Computed values

TPSS gives tetragonal CuMo₇ in P4/mmm a density of states within about 0.2 eV of the Fermi level of 0.868 states/eV per atom. rMS-RPBEl predicts that YZrN2 in P4/mmm has a density of states within about 0.2 eV of the Fermi level of 0.226 states/eV per atom and a mean Fermi velocity of 8.883 10⁵ m/s. HSE06 predicts that tetragonal Ti₅Ru₄Al in P4/mmm has a density of states within about 0.2 eV of the Fermi level of 0.393 states/eV per atom, a shear modulus (Hill average) of 104.8 GPa, a Young's modulus (Hill average) of 268.3 GPa, an elastic constant C11 of 399.4 GPa, an elastic constant C12 of 111.7 GPa and an elastic constant C13 of 149.0 GPa. BEEF-vdW predicts that orthorhombic B₂Al₂AsSb₃ in Fmm2 has a density of states within about 0.2 eV of the Fermi level of 0.022 states/eV per atom. vdW-DF2 predicts that tetragonal Ag₂InSbSe₄ in I4̄m2 has a density of states within about 0.2 eV of the Fermi level of 0.268 states/eV per atom. r2SCAN gives orthorhombic Cr₃Au₅ in Cmmm (remark: not the ground state) a density of states within about 0.2 eV of the Fermi level of 0.456 states/eV per atom, a spin polarisation near the Fermi level of 30.20 % and a largest spin moment on one atom of 3.928 μB. HSE06 gives orthorhombic CaLaPd₂Si₄ in Amm2 a density of states within about 0.2 eV of the Fermi level of 0.302 states/eV per atom. rMS-RPBEl gives FeRuPt4Ni4 in P4mm a density of states within about 0.2 eV of the Fermi level of 1.030 states/eV per atom, a spin polarisation near the Fermi level of -40.83 % and a largest spin moment on one atom of 3.017 μB.